Computed values

At the LAK on r2SCAN geometries level, an O atom (bonded to 4 In and 1 Zn; 2.68 Å from the defect) at an O vacancy holding one H (charge -1; as H on metal; the missing O was bonded to 2 In and 1 Ga; nearest metals Ga at 1.7 Å, In at 1.8 Å, In at 2.2 Å, Ga at 3.3 Å and Zn at 3.5 Å) in amorphous InGaZnO4 (cooled at 3 K/ps) (remark: such values missed their lab check; a learned potential made the glass; it may ionize in a larger cell; metals trap two of the electrons, and in HSE06 such forms are almost never as stable as charge +1) shows a ¹⁷O quadrupolar coupling constant C_Q of -2.21 MHz.